[r2SCAN] Rb2TaCl6 in Fm-3m: density of states at the Fermi level = 1.193 states/eV per atom, isotropic shear modulus μ (Hill approximation) = 7.86 GPa, E_VRH = 20.04 GPa, stiffness matrix element C11 = 22.00 GPa, stiffness matrix element C12 = 11.24 GPa, stiffness matrix element C44 = 10.14 GPa
[PBEsol] Ru2CoNiAl4 in Cmmm, -1% biaxial strain in the (001) plane: near-Fermi-level density of states (DOS, window half-width ≈ 0.2 eV) = 0.479 states/eV per atom, total energy per atom referenced to zero strain = 2.802 meV per atom, half-trace of the in-plane stress tensor (compression negative) = -3.524 GPa